crystal	symmetry	case	method	remark	highest optical phonon frequency at Γ [cm⁻¹]
YMnCuP2	I-4m2	-	MACE-MPA-0 (machine-learned potential)	not the ground state; without LO-TO splitting	260
PbAl2ZrO6	Amm2	-	SevenNet-l3i5 (machine-learned potential)	without LO-TO splitting	737
Au3Cu3Ga2 intermetallic	Pmmm	-	PET-OMat-S (machine-learned potential)	without LO-TO splitting	168
vacancy-ordered double perovskite Rb2PtCl6	Fm-3m	+1% biaxial strain in the (001) plane	r2SCAN+D3(BJ)-ATM	without LO-TO splitting	340
Li2ZnSiSe2Te2	C2	-	DFT-PBEsol	without LO-TO splitting	421
δ-TiH2	-	under uniaxial strain of -1% in the [110] direction	PET-MAD-S 1.6 (machine-learned potential)	doubtful: the cells may differ in a second way, such as a distortion that only some of them made, so their differences needn't come from the stated change; without LO-TO splitting	1335
barium scandium nitride (Ba2ScN4)	I4/mmm	-	SevenNet-l3i5 (machine-learned potential)	without LO-TO splitting	498
Mg2Hg2SSe3	P3m1	-	DFT-PBEsol	without LO-TO splitting	341
titanium cobalt nickel germanide (TiCoNi2Ge2)	P4mm	-	DFT-HSE06	without LO-TO splitting	302
potassium zirconium tantalum nitride (K2ZrTaN6)	Fm-3m	-	DFT-PBEsol	without LO-TO splitting	795
Cd3Hg4Se2Te5	R3m	-	SevenNet-0 (machine-learned potential)	without LO-TO splitting	163
ZnSc2GeO6	P4/mmm	-	MACE-MPA-0 (machine-learned potential)	without LO-TO splitting	808
rubidium titanium fluoride (Rb2TiF5)	P4/mmm	-	SevenNet-l3i5 (machine-learned potential)	without LO-TO splitting	527
Ru2NiAgAl6 intermetallic	Amm2	-	PET-OMat-S (machine-learned potential)	without LO-TO splitting	405
Ca3Au2AgIn3 intermetallic	P-62m	-	PET-OMAD-S (machine-learned potential)	without LO-TO splitting	184
BaMg2Si2O7	C2/c	under biaxial strain of +4.5% in the (001) plane, other dimensions fixed	rigid-ion Morse (force field)	without LO-TO splitting	926
BaBiPO6	P312	-	SevenNet-0 (machine-learned potential)	without LO-TO splitting	671
thallium palladium sulfide (Tl2PdS2)	Cmc21	-	PET-OMat-S (machine-learned potential)	without LO-TO splitting	302
Ta4AuC2P	P-6m2	-	PET-MAD-S 1.6 (machine-learned potential)	without LO-TO splitting	618
K4Zn4As2BiSb	I4mm	-	DFT-PBEsol	without LO-TO splitting	192
B3P2As	Pmm2	-	GFN1-xTB (tight binding)	without LO-TO splitting	763
Sc5Ag4Sn intermetallic	P4/mmm	-	MACE-MPA-0 (machine-learned potential)	without LO-TO splitting	180
ZrNi2In5	I4/mmm	-	MACE-MPA-0 (machine-learned potential)	without LO-TO splitting	179
Au2In2SnSb	R3m	-	MACE-MPA-0 (machine-learned potential)	without LO-TO splitting	117